Formula; System; Theory; Remark; Result
Ta(110) bearing 0.8 terrace F per nm²; etch step *TaOF + *F → TaOF2(g) (the Ta is an adatom, and takes F from the terrace), 1.23 nm² cell; rev-vdW-DF2//r2SCAN+rVV10; "not checked against measurements; its electronic state is in doubt; the open-shell product is less sure; the product is barely a minimum"; E_des of the gaseous product 3.88 eV
amorphous SiO2 with 4.1×10¹⁴ F atoms/cm²; "etch step (*O)SiF3 + Cl(g) → *O• + SiClF3(g) (Cl• breaking the last Si-O back bond, from the Si side; once the site has reacted with 2 HF), at a site where one Si atom starts bonded to F at 1.56, F at 1.57, F at 1.57, O at 1.60 Å, 1.45 nm² cell"; rev-vdW-DF2//r2SCAN+rVV10; "not checked against measurements; one patch of a glass that a learned potential made; one site of one small amorphous model; the surface is metastable, as it has a lower form"; E_des of the gaseous product 0.44 eV
H-covered InN(000-1) surface; "reaction In(CH3)3(g) + H* → In(CH3)2* + CH4(g) (exchange with a surface group; the molecule's C atom bonds to the surface group's H atom, and the rest of the molecule stays on the surface) at a surface N atom, H on three top atoms in four, 1.30 nm² cell"; r2SCAN+rVV10; "not checked against measurements; includes a rearrangement after desorption"; product desorption energy -0.27 eV
RuAl(110) with 1.0 F per nm² on its terrace; etch step *RuF + *F → RuF2(g) (the Ru is an adatom, and takes F from the terrace), 1.00 nm² cell; rev-vdW-DF2//r2SCAN+rVV10; "not checked against measurements; its electronic state is in doubt; r2SCAN+rVV10's magnetism here may be an artefact; the open-shell product is less sure; the product is barely a minimum"; E_des of the gaseous product 3.85 eV
Si(100)-(2×1) surface with every surface dimer terminated by one Cl per atom; "etch step (*Si)SiCl3 + *Si-Cl → *Si-*Si + SiCl4(g), where the two that stay were already bonded before the step (SiCl4 leaving, with a neighbour's Cl; once the site has reacted with 2 Cl2; Ge in place of one of the site's Si neighbours), 1.18 nm² cell"; r2SCAN+rVV10; "this method missed its lab check on desorption; a better way to the gas may need less; a ligand bridges two atoms, which the equation doesn't show; includes the strain of a crowded layer; other bonds change too"; E_des of the gaseous product 0.33 eV
hydroxylated monoclinic HfO2(-111), with 2.3 terminal OH, 2.3 bridging OH and 2.3 H2O per nm²; reaction O-H* + ZrCp(NMe2)3 → O-Zr(C5H5)(NMe2)2* + HNMe2 (first ligand exchange), 1.31 nm² cell; RPBE//r2SCAN+rVV10; "not checked against measurements; includes a rearrangement after desorption"; product desorption energy -1.24 eV
bare (100) surface of MgO; "etch step *Mg + *OH + HBr(g) → *Mg-Br + H2O(g) (HBr turning OH into H2O; once the site has reacted with 1 HBr), 1.41 nm² cell"; HSE06-D3(BJ)//r2SCAN+rVV10; "not checked against measurements; includes a rearrangement after desorption"; desorption energy of the gas-phase product 0.12 eV
otherwise clean Si(001)-(2×1) surface; reaction CH3* + H* → CH4(g) (recombinative desorption) at facing atoms of two dimer rows (Ge-CH3 and Ge-H), 2.36 nm² cell; r2SCAN+rVV10; "not checked against measurements; a bare dimer is flat rather than buckled in some state; a state with two lone dangling bonds may have a lower, spin-polarized form; includes a rearrangement after desorption; its electronic state is in doubt"; product desorption energy -0.33 eV
hydroxylated monoclinic ZrO2(-111), with 4.5 bridging OH per nm²; "reaction O-H* + (O)2Zr(NEtMe)2* → (O)3Zr(NEtMe)* + HNEtMe (later ligand exchange; following O-H* + Zr(NEtMe)4 → O-Zr(NEtMe)3* + HNEtMe and then O-H* + O-Zr(NEtMe)3* → (O)2Zr(NEtMe)2* + HNEtMe; the grafted Zr is bonded to four O of the surface), 1.33 nm² cell"; RPBE//r2SCAN+rVV10; "not checked against measurements; may be largely strain"; gaseous product desorption energy 0.71 eV
bare (110) surface of InAs; "etch step *In + *AsH2 + HBr(g) → *In-Br + AsH3(g) (HBr turning AsH2 into AsH3; once the site has reacted with 2 HBr), 1.57 nm² cell"; HSE06-D3(BJ)//r2SCAN+rVV10; "not checked against measurements; a better way to the gas may need less; includes a rearrangement after desorption"; desorption energy of the gas-phase product 0.07 eV
β-Si3N4(0001) bearing 6.0 NH2 groups and 6.0 NH groups per nm²; reaction N-H* + V(NMe2)4 → N-V(NMe2)3* + HNMe2 (first ligand exchange), 1.50 nm² cell; rev-vdW-DF2//r2SCAN+rVV10; "not checked against measurements; includes a rearrangement after desorption"; product desorption energy -0.80 eV